{"compound": "non-crystalline SiO2 with 4.1 surface OH groups per square nanometer", "system": "reaction O-[C3H9Si]* + LaCp3 → O-La(C5H5)2* + [C3H9Si]C5H5 (LaCp3 = tris(cyclopentadienyl)lanthanum) at a full inhibitor layer of (dimethylamino)trimethylsilane (bound by SiMe3(NMe2) + H* → SiC3H9* + C2H7N; 2.8 per nm²), less one molecule per cell,, 1.45 nm² slab cell, gas phase at 10 Pa", "method": "transition-state theory on ωB97M-V//r2SCAN+rVV10", "remark": "not checked against measurements; one patch of a glass that a learned potential made; the slab has a lower form; with estimated vibrations", "log₁₀ of the net reaction rate per surface site (s⁻¹) at 150 °C, side reactions ignored": -26.0, "log₁₀ of the net reaction rate per surface site (s⁻¹) at 250 °C, side reactions ignored": -21.3, "log₁₀ of the net reaction rate per surface site (s⁻¹) at 350 °C, side reactions ignored": -18.2}